According to r2SCAN+rVV10, α-GaF3(0001) with a hexagonal YCu5(0001) overlayer has a minimum distance across the interface d_min of 2.20 angstrom and an interface dipole potential step ΔV of -1.83 eV. At the r2SCAN+rVV10 level, cubic RuTe2(111) with a cubic YIr2(111) overlayer shows a minimum distance across the interface d_min of 2.70 angstrom and an interface dipole potential step ΔV of -1.40 eV. According to r2SCAN+rVV10, triclinic HfZrO4(101) [baddeleyite (-101)] with a cubic NdSe(100) overlayer has a minimum distance across the interface d_min of 2.28 angstrom and an interface dipole potential step ΔV of -0.40 eV. At the r2SCAN+rVV10 level, tetragonal Ba2ZrO4(001) with a hexagonal Ru(10-10) overlayer shows a minimum distance across the interface d_min of 2.13 angstrom and an interface dipole potential step ΔV of 3.52 eV. At the r2SCAN+rVV10 level, I41/amd HfSiO4(110) on Fdd2 Ba3P4(100) shows a minimum distance across the interface d_min of 2.56 angstrom. At the r2SCAN+rVV10 level, zircon-type HfSiO4(100) with a hexagonal Dy(0001) overlayer shows a minimum distance across the interface d_min of 2.33 angstrom and an interface dipole potential step ΔV of -0.15 eV. According to r2SCAN+rVV10, tetragonal CdSnP2(100) with a hexagonal YSi2(10-10) overlayer has a minimum distance across the interface d_min of 2.31 angstrom and an interface dipole potential step ΔV of 0.13 eV. According to r2SCAN+rVV10, Pnma TiSi(210) on P2/c ZnWO4(010) has a minimum distance across the interface d_min of 2.01 angstrom and an interface dipole potential step ΔV of 0.33 eV.